{"formula": "indium nitride", "sg": "P6_3mc, No. 186", "case": "Holt-type inversion domain boundary on (10-10), with a lateral rigid-body shift off the ideal structure, periodically repeated every 31 Å", "xc": "HSE06 on r²SCAN geometries", "remark": "not checked against measurements; the cell has little or no gap", "calculated band gap of the perfect crystal [eV]": 0.676}
{"formula": "aluminum arsenide", "sg": "F-43m, No. 216", "case": "twin lamella with a thickness of 3d (d = interplanar spacing) on (111), both interfaces combined, period 59 Å", "xc": "HSE06 on r²SCAN geometries", "remark": "not checked against measurements", "calculated band gap of the perfect crystal [eV]": 2.088}
{"formula": "gallium arsenide", "sg": "F-43m, No. 216", "case": "anti-phase boundary on the (110) plane, one fault every 31 Å, translated parallel to the plane from the ideal position, stretched 3% perpendicular to it at constant stress, mechanical work included", "xc": "r2SCAN meta-GGA", "remark": "not checked against measurements", "calculated band gap of the perfect crystal [eV]": 0.636}
{"formula": "silicon carbide", "sg": "P6_3mc, No. 186", "case": "(0001) I3 (T2) stacking fault, with a periodicity of 50 Å", "xc": "r2SCAN meta-GGA", "remark": "not checked against measurements", "calculated band gap of the perfect crystal [eV]": 2.659}
{"formula": "gallium nitride", "sg": "P6_3mc, No. 186", "case": "extrinsic SF on (0001), with a periodicity of 54 Å", "xc": "HSE06 on r²SCAN geometries", "calculated band gap of the perfect crystal [eV]": 3.214}
{"formula": "zinc sulfide", "sg": "P6_3mc, No. 186", "case": "extrinsic SF on (0001), with a periodicity of 53 Å", "xc": "HSE06 on r²SCAN geometries", "calculated band gap of the perfect crystal [eV]": 3.443}
{"formula": "silicon", "sg": "Fd-3m, No. 227", "case": "(111) coherent twin boundary, with a periodicity of 34 Å", "xc": "HSE06 on r²SCAN geometries", "remark": "not checked against measurements", "calculated band gap of the perfect crystal [eV]": 1.139}
{"formula": "indium arsenide", "sg": "P6_3mc, No. 186", "case": "four-layer cubic inclusion on (0001), both interfaces combined, period 57 Å", "xc": "HSE06 on r²SCAN geometries", "remark": "not checked against measurements", "calculated band gap of the perfect crystal [eV]": 0.395}
{"formula": "beryllium oxide", "sg": "P6_3mc, No. 186", "case": "I1 stacking fault on (0001), εzz = +3% (z ∥ plane normal), enthalpy at the corresponding fixed σzz, repeat distance 47 Å", "xc": "r2SCAN meta-GGA", "remark": "not checked against measurements", "calculated band gap of the perfect crystal [eV]": 8.162}
{"formula": "BeTe", "sg": "F-43m", "case": "coherent twin boundary on (111), a rotation twin, repeated every 36 Å", "xc": "HSE06 on r²SCAN geometries", "remark": "not checked against measurements", "calculated band gap of the perfect crystal [eV]": 2.690}
{"formula": "cadmium telluride", "sg": "F-43m, No. 216", "case": "(111) coherent twin boundary, rotation-type twin, normal tensile strain ε⊥ = 3%, enthalpy at the fixed stress of that strain, twin-to-twin separation 35 Å", "xc": "HSE06 on r²SCAN geometries", "remark": "not checked against measurements", "calculated band gap of the perfect crystal [eV]": 1.355}
{"formula": "indium phosphide", "sg": "P6_3mc, No. 186", "case": "Holt-type inversion domain boundary on (10-10), with a lateral rigid-body shift off the ideal structure, periodically repeated every 29 Å", "xc": "r2SCAN meta-GGA", "remark": "not checked against measurements", "calculated band gap of the perfect crystal [eV]": 1.100}